Q: What does DFT (PBEsol) give for TlCrTe2 (space group P-3m1)?
A: The resistivity ρ at 300 K is 150 μΩ cm.

Q: What does r2SCAN with spin–orbit coupling give for ReTe2 (space group P-1) (remark: The undoped crystal's own electrons and holes change the coefficient by 10 μV/K or more up to 10¹⁹ per cm³ at 600 K and up to 10²⁰ at 900 K, and the second set's often at heavier doping and lower temperature too. Those values hang on the gap, and on giving electrons and holes the same relaxation time. r2SCAN usually makes a gap too narrow. HSE06 gives these bands a gap of 0.81 eV)?
A: The S (undoped, τ ∝ 1/DOS, 300 K) is 326 uV/K, the S (undoped, τ ∝ 1/DOS, 600 K) is 254 uV/K and the S (undoped, τ ∝ 1/DOS, 900 K) is 216 uV/K.

Task: estimate the r2SCAN+rVV10 result for Tl3AsS3 (space group R3m).
Answer: constant-volume specific heat capacity at 298 K 0.212 J/g·K

Q: What does r2SCAN meta-GGA give for Hf2ZrPt4Sb4 (space group I-42m) (at 600 K)?
A: The phonon frequency at 50% of cumulative κ_lat (grain size 100 nm) is 52 cm-1 and the phonon frequency at 90% of cumulative κ_lat (grain size 100 nm) is 124 cm-1.